Simulation summary

[PBE] B2 CoTi (Pm-3m), (110) surface, 8.4 Å film: electron spin polarization in an energy window around EF = 23.83 %
[PBEsol] FeNi, film, in (110) orientation,, thickness ≈ 9 Å, indexed as {100} in the underlying cubic cell (remark: doubtful): electron spin polarization in an energy window around EF = -69.99 %
[PBEsol] cobalt aluminide (P-6m2), (11-20) face, 4.1 Å thick film (remark: doubtful): electron spin polarization in an energy window around EF = -52.13 %
[PBEsol] L11 CuNi, Au-on-Cu substitution (AuCu), Au doping level: 6.25% (remark: doubtful): electron spin polarization in an energy window around EF = -6.52 %, total magnetization of the cell = 1.061 μB, largest local magnetic moment (spin contribution) = 0.073 μB
[vdW-DF-cx] L12 FePt3 (Pm-3m), (111) face, 8.9 Å thick film (remark: not the ground state): electron spin polarization in an energy window around EF = -22.57 %, largest local magnetic moment (spin contribution) = 3.209 μB
[LDA] inverse Heusler CoMn2Si (remark: doubtful: the average over energy may be far from the value at the Fermi level itself, and can even change the other way): electron spin polarization in an energy window around EF = 59.84 %
[PBEsol] half-Heusler NiMnSb (F-43m) (remark: doubtful: the average over energy may be far from the value at the Fermi level itself, and can even change the other way): electron spin polarization in an energy window around EF = 93.46 %
[PBEsol] Co5Y (P6/mmm): electron spin polarization in an energy window around EF = -71.71 %, largest local magnetic moment (spin contribution) = 1.566 μB; vs expt.: ordered moment 1.74 μB (CaCu5 type, for Co, neutron diffraction)
[r²SCAN] MnFeNi2 (I-4m2), (100) surface, 3.6 Å film (remark: doubtful): electron spin polarization in an energy window around EF = -54.75 %
[PBE] half-Heusler MnCoSb (F-43m), Ni substituting for Co, 1 in 8 (remark: doubtful: the average over energy may be far from the value at the Fermi level itself, and can even change the other way): electron spin polarization in an energy window around EF = 67.03 %
[PBE] FeCo4 (I4/mmm), (110) surface, 3.5 Å film: electron spin polarization in an energy window around EF = -74.01 %, largest local magnetic moment (spin contribution) = 2.882 μB
[WC] Co2FeAl (Fm-3m), Ga substituting for Fe, 1 in 8 (remark: doubtful: the average over energy may be far from the value at the Fermi level itself, and can even change the other way): electron spin polarization in an energy window around EF = 2.92 %
[PBEsol] cubic potassium hexabromoosmate, Cl-on-Br substitution (ClBr), substitution level 1/24: electron spin polarization in an energy window around EF = -62.57 %, total magnetization of the cell = 8 μB, largest local magnetic moment (spin contribution) = 1.295 μB
[PBEsol] Ag3Mg, film, in (111) orientation,, roughly 7 Å in thickness, outermost Mg sites occupied by Ti: electron spin polarization in an energy window around EF = 55.41 %, largest local magnetic moment (spin contribution) = 1.314 μB
[PBE] NiZn, (110) film, about 12 Å thick, with Mn for the outermost Zn: electron spin polarization in an energy window around EF = -14.91 %, largest local magnetic moment (spin contribution) = 3.816 μB
[PBEsol] CuCo (P-6m2), (11-20) face, 3.7 Å thick film (remark: doubtful): electron spin polarization in an energy window around EF = -62.98 %
[PBEsol] CoCdTe2 (R3m), (11-20) face, 6.4 Å thick film (remark: not the ground state; doubtful): electron spin polarization in an energy window around EF = -31.45 %
[PBE] IrCaBa2O6 (Fm-3m) (remark: not the ground state): electron spin polarization in an energy window around EF = 8.07 %
[PBEsol] RuTiO4 (Cmmm), In-on-Ti substitution (InTi), substitution level 1/4 (remark: doubtful: the cells may be in different spin or electronic states, so their differences needn't come from the stated change): electron spin polarization in an energy window around EF = -4.29 %
[PBE] FeCo (P-6m2), (11-20) face, 5.0 Å thick film (remark: doubtful): electron spin polarization in an energy window around EF = -81.93 %
[LDA] PdCrO2 (C2/m), neutral O vacancy, 32-atom cell: electron spin polarization in an energy window around EF = -5.99 %, total magnetization of the cell = 0.146 μB, largest local magnetic moment (spin contribution) = 2.017 μB
[optB88-vdW] FeNi3, film, in (111) orientation,, roughly 8 Å in thickness, outermost Ni sites occupied by Pt (remark: doubtful): electron spin polarization in an energy window around EF = -48.68 %
[PBE] NiFe2NO (I4mm), (110) face, 7.9 Å thick film: electron spin polarization in an energy window around EF = -45.57 %, largest local magnetic moment (spin contribution) = 3.500 μB
[PBE] Heusler SnNi2V (Fm-3m): electron spin polarization in an energy window around EF = 31.50 %, largest local magnetic moment (spin contribution) = 0.642 μB
[PBEsol] Pt2FeMo (P4/mmm), (110) face, 3.8 Å thick film (remark: doubtful): electron spin polarization in an energy window around EF = -23.26 %
[PBE] ordered Hf0.75Ti0.25N (Pm-3m), vanadium-on-Ti substitution, substitution level 1/4: electron spin polarization in an energy window around EF = 2.18 %
[SCAN] BaYCu2O5 (P4/mmm), Co substituting for Cu, 1 in 8: electron spin polarization in an energy window around EF = -56.59 %, largest local magnetic moment (spin contribution) = 2.279 μB
[PBE] AlInCuMn (P4mm), (110) face, 4.2 Å thick film (remark: doubtful): electron spin polarization in an energy window around EF = -41.71 %
[PBEsol] CoIr (C2/m), (001) face, 4.3 Å thick film (remark: doubtful): electron spin polarization in an energy window around EF = 0.95 %
[PBEsol] L21 SnCo2V (remark: doubtful: the average over energy may be far from the value at the Fermi level itself, and can even change the other way): electron spin polarization in an energy window around EF = 47.37 %
[PBEsol] Co2Rh (P3m1), Ni-on-Rh substitution (NiRh) (site 2 of 4), Ni doping level: 25%: electron spin polarization in an energy window around EF = -28.18 %, largest local magnetic moment (spin contribution) = 1.805 μB
[PBE] triiron silicide (Fm-3m), (110) face, 4.0 Å thick film (remark: doubtful): electron spin polarization in an energy window around EF = -58.10 %